Simulation summary

crystal  space group  system  theory  net magnetization [μ_B/atom]
BaIrSbO6  P312  (11-20) surface, 8.0 Å film  BLYP  0.1